Task: estimate the transition-state theory on ωB97M-V//r2SCAN+rVV10 result for trimethylamine adsorbed on model SiOCH: methylated a-SiO2, 2.8 Si-CH3 nm⁻², 1.4 OH nm⁻² (in-plane cell area 1.45 nm², pressure of the gas 10 Pa) (remark: not checked against measurements; one patch of a glass that a learned potential made; the slab may have a lower form).
Answer: log₁₀ of the equilibrium fractional surface coverage of the undissociated molecule at 250 °C, reactions excluded -5.3

Q: What does transition-state theory on rev-vdW-DF2//r2SCAN+rVV10 give for bis(tert-butylimido)bis(dimethylamido)molybdenum adsorbed on a full inhibitor layer of trimethoxy(propyl)silane (bound by Si(nPr)(OMe)3 → SiC5H13O2* + CH2O* + ½ H2; 2.0 per nm²), less one molecule per cell, on W(110) (clean surface) (in-plane cell area 1.48 nm², pressure of the gas 10 Pa) (remark: not checked against measurements; the reference layer relaxed to a lower form; with estimated vibrations)?
A: The log₁₀ of the equilibrium fractional surface coverage of the undissociated molecule at 250 °C, reactions excluded is -5.6.